DFT results

HSE06@PBE gives a (100)-oriented surface of ordered Ga0.5Al0.5N (Pca2_1, No. 29) (5.4 Å thick layer) an electron affinity (EA) of 3.08 eV.
r2SCAN+SOC gives a (001)-oriented surface of GaCuOS (P2_1/c, No. 14) (5.9 Å thick layer) an electron affinity (EA) of 3.55 eV.